## (001)-oriented Mg₃Bi₂Te surface [C2/m]
r²SCAN+rVV10 results
ionization potential: 4.61 eV

## (101̄0)-oriented Ni₂Mn₃O₈ surface [P6₃mc]
r²SCAN+U+rVV10 results
ionization potential: 6.69 eV

## (0001)-oriented InGeSe surface [R3̄m]
r²SCAN+rVV10 results
ionization potential: 5.73 eV

## (011)-oriented NaErP₂S₆ surface [P1̄]
r²SCAN results
remark: 4f levels left out
ionization potential: 6.04 eV